Simulation summary

With r2SCAN meta-GGA, we obtain for an O atom (bonded to 1 In, 1 Ga and 2 Zn; 2.77 Å from the defect) at an O vacancy holding one H (charge +1; as H on metal; the missing O was bonded to 1 In, 1 Ga and 2 Zn; nearest metals Ga at 1.9 Å, In at 2.3 Å, Zn at 2.6 Å, Zn at 3.1 Å and In at 3.6 Å) in InGaZnO$_4$ in the amorphous phase (remark: not checked against measurements; a learned potential made the glass; includes a lasting rearrangement of the glass; without the cell's charged background, about 0.2 eV higher per unit of positive charge; with the core hole its sign may differ) an initial-state contribution to the O 1s binding energy shift from the average over O atoms in the defect-free film of 0.16 eV and an O 1s binding energy shift in the initial-state approximation, relative to the same atom without the defect of -0.18 eV.